r²SCAN predicts that amorphous B47N46C7 at 3.114 g/cm³ (remark: a learned potential made the glass) has an ε(0) of 9.34.

r²SCAN with HSE06's shift predicts that amorphous In₁₁Ge₂₃Te₃₉Se₂₇ (remark: a learned potential made the glass) has a n(1550 nm) of 3.472.